DFT results

| crystal | space group | case | functional | remark | result |
|---|---|---|---|---|---|
| rock-salt MnO | - | (001)-oriented surface, film 8.9 angstroms in thickness | PBE | not the ground state | average nearest-neighbor distance 2.223 Å; slab thickness d between the centres of the outermost atoms 6.757 Å; minimum distance between any two atoms 2.223 Å |
| trigonal F6Li2Zr | - | (10-10)-oriented surface, film 8.6 angstroms in thickness | LDA | - | calculated energy band gap 6.72 eV |
| monoclinic CsInSe3 | P21/c, #14 | (010)-oriented surface, film 11.8 angstroms in thickness | HSE06@PBE | - | calculated Eg^dir 2.582 eV |
| trigonal Ge3Si7Sn2 | P3m1, #156 | P_{Si} center (site 5 of 7), 1 out of 21 | r2SCAN | - | DOS near EF (about ±0.4 eV) 0.137 states/eV per atom |
| monoclinic HfSi2Zr | P21/m, #11 | (100)-oriented surface, film 10.6 angstroms in thickness | PBE | - | average nearest-neighbor distance 2.618 Å; slab thickness d between the centres of the outermost atoms 9.081 Å; minimum distance between any two atoms 2.466 Å |
| monoclinic HfO4Zr | C2/m, #12 | V_{Zr}^{0} center, 36-atom supercell, referenced to the pure elements | LAK | doubtful: it includes the strain energy of another functional's geometry | defect formation enthalpy ΔHf 18.93 eV |
| tetragonal CuIn2O4 | I41/amd, #141 | Li_{i}^{0} center, 28-atom supercell, referenced to the pure elements | vdW-DF-cx | doubtful: it includes the strain energy of another functional's geometry | defect formation enthalpy ΔHf -2.49 eV |
| Zn2CdO3 | Cmc21 | (100) surface, 5.1 Å film | r²SCAN+D4 | - | ionization energy 6.61 eV |